Calculated properties

Cd2HgTe3 [Cmc21, no. 36] was studied in PET-OMAD-S (machine-learned potential), where its B_0 equals 40 GPa.
The (11-20) surface of InGa3AsSb3 [R3m, no. 160] (4.3-Å-thick slab) was studied in HISS (remark: doubtful: this k-mesh is coarse for a metal), where its CBM depth below vacuum equals 3.67 eV.
The point defect Au(Al) in Ti4AlN3 [P63/mmc, no. 194] (doped with 25% gold) was studied in r²SCAN, where its lattice parameter a equals 2.989 Å, its unit cell dimension c equals 23.41 Å, its average distance from the dopant site to its 12 nearest neighbors equals 2.917 Å and its volume change per atom equals 0.298 %.
Within HSE06, Nb substituting for W (next to 8 V and 6 W) in TaV2W3 [P4/mmm] (1 in 12) is found to have a density of states N(E) averaged over approximately E_F ± 0.4 eV of 0.741 states/eV per atom.
The (001) surface of Mg2YNi [Cmcm, no. 63] (12.3-Å-thick slab) was studied in HSE06 (remark: doubtful: it includes the strain energy of another functional's geometry), where its surface energy equals 0.98 J/m².
Within r²SCAN, a neutral Au vacancy (site 2 of 2) in Zr3Ti3Au2 [Pmm2] (32-atom cell, from the pure elements) is found to have an energy of formation of 4.27 eV.
Within PBEsol, the point defect Re(Mo) in WMoRh2Co4 [Amm2, no. 38] (sublattice concentration 1/4) is found to have a lattice parameter a of 4.131 Å, a b of 5.206 Å, a unit cell dimension c of 9.024 Å, an average distance from the dopant site to its 12 nearest neighbors of 2.566 Å and a volume change per atom of -0.128 %.
Within HSE06, the point defect Zr(Ag) in AgCu2PS4 [Pmn21, no. 31] (sublattice concentration 1/4) is found to have a lattice parameter a of 7.605 Å, a b of 6.259 Å, a unit cell dimension c of 6.438 Å, an average distance from the dopant site to its 4 nearest neighbors of 2.506 Å and a volume change per atom of 1.327 %.